DFT results

According to TASK, cubic GaSb (+2.25% shear strain between [110] and [001]) has a computed smallest direct gap of 0.704 eV. In the lab, unstrained GaSb (F-43m) shows a band gap of 0.68 eV (300 K).
At the rSCAN level, trigonal H2SSr2 in P-3m1, no. 164 shows a hole mass (harmonic mean over directions) of 0.584 m_e.
At the PBEsol level, tetragonal Pd-In compound PdIn2 in I4/mcm, no. 140 (+1.6% biaxial strain in the (100) plane) (remark: doubtful) shows an energy relative to the unstrained cell of 3.926 meV/atom.
According to TPSS, Mg3BeAs2O in P4/mmm has a density of states within about 0.2 eV of the Fermi level of 0.083 states/eV per atom.
According to r2SCAN, cubic Hf-Ru-Co-Zn compound HfRuCoZn in F-43m, no. 216 has a density of states within about 0.2 eV of the Fermi level of 0.866 states/eV per atom, a mean Fermi velocity of 3.247 10⁵ m/s, a Drude plasma energy (mean over directions) of 4.460 eV and a resistivity times mean free path, ρλ (mean over directions) of 9.327 10⁻¹⁶ Ω m².
At the PBEsol level, orthorhombic SSe2TeZn4 in Pmm2, no. 25 (+3.6% shear strain between [100] and [010]) (remark: without LO-TO splitting) shows a highest zone-center phonon of 286 cm⁻¹.
According to PBEsol, tetragonal Cs3Ag2Br (cesium silver bromide) in P4/mmm, no. 123 (on the lattice of Cs3Ag2I) has a computed smallest direct gap of 0.965 eV.
According to N12, AgPbSeF in P4/nmm (-1.5% biaxial strain in the (001) plane, other dimensions held) has an energy relative to the unstrained cell of 5.181 meV/atom and a mean in-plane stress, positive in tension of -2.447 GPa.
According to PBEsol, tetragonal Ti-Ta-Nb compound TiTa3Nb4 in P4/mmm, no. 123 has a phonon-limited resistivity at 300 K of 29.9 μΩ cm.
At the HISS level, cubic Mn-Sn compound MnSn in P2_13, no. 198 shows a magnetic moment of 2.07 μB per atom.
According to r2SCAN+SOC, Ca2AsSb2 in Immm has a volume of 27.3 Å³ per atom.
At the LDA level, orthorhombic Bi4O4S3 in Amm2, no. 38 shows a volume of 18.3 Å³ per atom.
At the PBEsol level, GeSi8C in R3m (+1.5% biaxial strain in the (10-10) plane, other dimensions held) shows a density of states within about 0.2 eV of the Fermi level of 0.088 states/eV per atom, an energy relative to the unstrained cell of 6.066 meV/atom and a mean in-plane stress, positive in tension of 3.444 GPa.
At the HSE06 level, rhombohedral Ca-Co-Au compound Ca2Co3Au in R-3m, no. 166 shows a density of states within about 0.2 eV of the Fermi level of 0.214 states/eV per atom, a spin polarisation near the Fermi level of 16.03 %, a shear modulus (Hill average) of 26.24 GPa, a Young's modulus (Hill average) of 69.46 GPa, an elastic constant C11 of 129.2 GPa and an elastic constant C12 of 41.64 GPa.
At the r2SCAN level, MoRu2 in P-6m2 shows a density of states within about 0.2 eV of the Fermi level of 0.899 states/eV per atom, a Drude plasma energy (mean over directions) of 6.761 eV, a Drude plasma energy (in the basal plane) of 7.173 eV, a Drude plasma energy (along c) of 5.849 eV, a resistivity times mean free path, ρλ (mean over directions) of 6.087 10⁻¹⁶ Ω m² and a resistivity times mean free path, ρλ (in the basal plane) of 5.325 10⁻¹⁶ Ω m².
According to PBEsol, cubic K2YRuO6 (potassium yttrium ruthenium oxide) in Fm-3m, no. 225 has a Poisson's ratio (Hill average) of 0.272, a longitudinal speed of sound in a polycrystal of 7.101 km/s, a transverse speed of sound in a polycrystal of 3.971 km/s and an elastic Debye temperature of 549.8 K.
At the MS0 level, monoclinic CsNbRb2Se3Te in Cm, no. 8 (+2% uniaxial strain along [010]) shows a volume of 41.2 Å³ per atom.
At the RS-DDH level, tetragonal Ba4CaTe5 (barium calcium telluride) in I4/mmm, no. 139 (on the lattice of Sr4CaTe5) shows a computed band gap of 2.12 eV.
According to PBEsol, trigonal Al3As2Ga3P4 in P3m1, no. 156 has a lowest optical phonon at the zone centre (negative if imaginary) of 47.65 cm⁻¹, a mean lattice thermal conductivity at 300 K of 36.17 W/(m K), a lattice thermal conductivity across the c axis at 300 K of 42.10 W/(m K) and a mean lattice thermal conductivity at 300 K with a single isotope of each element of 36.90 W/(m K).
At the PET-OMat-S (machine-learned potential) level, Y2CoPtC in P4/mmm shows an elastic constant C44 of 30.01 GPa, a Poisson's ratio (Hill average) of 0.308, a longitudinal speed of sound in a polycrystal of 4.784 km/s, a transverse speed of sound in a polycrystal of 2.517 km/s and an elastic Debye temperature of 321.5 K.
According to r2SCAN, tetragonal CaTiV2O8 (calcium titanium vanadium oxide) in I-4m2, no. 119 (on the lattice of CaZrV2O8) (remark: without LO-TO splitting) has a highest zone-center phonon of 890 cm⁻¹.
At the SCAN+rVV10 level, cubic NaCaCdP (sodium calcium cadmium phosphide) in F-43m, no. 216 shows a formation energy of -0.49 eV per atom.
According to PET-OMat-S (machine-learned potential), rhombohedral CdHg3ZnS5 (cadmium mercury zinc sulfide) in R3m, no. 160 (at 0.5 GPa) (remark: without LO-TO splitting) has a highest zone-center phonon of 305 cm⁻¹.
According to AM05, rhombohedral Hf-Zr-Cr-Mo compound HfZrCrMo3 in R3m, no. 160 has a density of states within about 0.2 eV of the Fermi level of 0.578 states/eV per atom.